Compound & Functional & Remark & Reaction energy (each species adsorbed separately) [eV] \\
\hline
elementary step SiFCH3* + * → CH3* + SiF* on Mo(110) & optB88-vdW//rev-vdW-DF2 & not checked against measurements & -0.72 \\
CH2CCHC(ads) → CHCCHC(ads) + H(ads) on the Ru(10-15) surface & rev-vdW-DF2 & not checked against measurements & 0.00 \\